First-principles data

O₆PdTa₂ (Cmmm, No. 65) | vdW-DF3-opt1 | electronic density of states near the Fermi level (within about 0.4 eV) 0.403 states/eV per atom | ΔE vs. P42/mnm order 39.78 meV per atom
FeGa₃La (I4mm, No. 107) | r²SCAN | electronic density of states near the Fermi level (within about 0.2 eV) 0.469 states/eV per atom | spin polarization P close to the Fermi level -35.11 % | largest single-site spin moment (m_max) 2.712 μB
P₄Se₃TeY₈ (Imm2, No. 44), P = 2 GPa | AM05 | computed energy gap 0.0 eV
Al₃Cu₆NbTi₂ (P4/mmm, No. 123), (001)-plane biaxial strain: -0.5% | r²SCAN (remark: doubtful) | E(ε) − E(0) 0.453 meV per atom | average in-plane stress (σ_xx + σ_yy)/2 (tensile > 0) -1.002 GPa